DFT results

According to r2SCAN+rVV10, niobium phosphide (101) [I4<sub>1</sub>md] covered by molybdenum ditelluride (001) [P2<sub>1</sub>/m] has a work of separation of 0.73 J/m², a shortest distance across of 2.75 Å and a contact potential of 0.24 eV. At the r2SCAN+rVV10 level, tungsten mononitride (0001) [P-6m2] covered by hafnium oxide (210) [Pca2<sub>1</sub>] (remark: an idealized interface; this method failed its lab check) shows an inverse interface capacitance with relaxed ions of -1.5 m²/F and an added equivalent oxide thickness with relaxed ions of -0.5 Å.